Simulation summary

tetragonal ordered Ge0.6Si0.4 (space group No. 141) by HSE06 -> volume 21.7 Å³ per atom
tetragonal AcLi2BS4 (space group No. 121) by PET-MAD-S 1.6 (machine-learned potential) -> volume 19.0 Å³ per atom
rhombohedral BiInRbCsI6 (space group No. 146) by r²SCAN0 -> volume 49.1 Å³ per atom
Mg2InRu3Co6C3 (space group C2/m) by GGA-PBEsol -> volume 11.5 Å³ per atom
CsHgBrI2 (space group P21/m) by GGA-PBEsol -> volume 44.5 Å³ per atom
CsRbMnI6 (space group F-43m) by MS0 -> volume 42.8 Å³ per atom
rhombohedral Pt2CoRh (space group No. 166) by GGA-PBEsol -> volume 13.7 Å³ per atom
orthorhombic Au2TlRbI4 (space group No. 23) by r²SCAN -> volume 40.8 Å³ per atom